{"compound": "orthorhombic Co2 Hf3 Si3", "space_group": "Cmcm, orthorhombic", "method": "r²SCAN", "volume [Å³/atom]": 15}
{"compound": "orthorhombic Bi1 Ca1 Li1", "space_group": "Pnma, orthorhombic", "method": "r²SCAN", "volume [Å³/atom]": 26}